Computed values

[r2SCAN+U] AgMnF3 (Pmn21): crystallographic density Dx = 5.18 g/cm3, formation energy with respect to competing phases = 63 meV per atom
[r2SCAN+rVV10] Se6BrCl2 (Cm): calculated bandgap = 0.95 eV
[r2SCAN] RbAs4O6I (P6/mmm): clamped-ion permittivity ε∞ computed with the r2SCAN functional = 4.08
[r2SCAN] LiPt2O3 (R-3m): average volume per atom = 13.9 Å3/atom
[PBE] Cr3O2F4 (P42/mnm): crystallographic density Dx = 4.32 g/cm3, formation energy with respect to competing phases = 130 meV per atom, cohesion energy = 4.75 eV per atom, density of states at the Fermi level = 0.44 per eV per atom
[r2SCAN+U] cubic LaCrO3: calculated minimum direct energy gap = 2.98 eV [experiment: LaCrO3 (orthorhombic, Pnma): optical gap 3.4 eV (optical measurement)]
[r2SCAN+rVV10] CoOF (Pca21): largest site-resolved magnetic moment = 2.56 Bohr magnetons, Js = 0.00 T, energy by which FM order is favored over the best competing order = -222 meV per magnetic atom
[r2SCAN+rVV10] CsP2ON3 (Imma): B0 = 102 GPa